Computed values

Crystal	Space group	Case	Functional	Remark	Result
amorphous phase of Si4O5N2	-	one CH4 molecule, at one cell's bottleneck, in a ring of 6 Si, 1 N and 5 O atoms, centred 1.97 Å from the nearest atom of the undisturbed glass, closest contact H to N 2.04 Å, at the transition state	r2SCAN+rVV10	a learned potential made the glass	Bader charge of the molecule -0.01 e; longest bond length in the molecule 1.083 Å; largest displacement of an atom of the glass 0.65 Å; strain energy of the glass 1.04 eV
beta-Si3N4	P63/m	B on Si's site next to C on N's site, charge +2, C1 symmetry, local vibrational mode: the 3rd highest of 3	r2SCAN meta-GGA	may lie within the host's longitudinal optical band	share of the mode's kinetic energy (on an N 1.52 Å from the defect's B) 0.03; angle of the motion from the c axis (for the defect's B) 15 degrees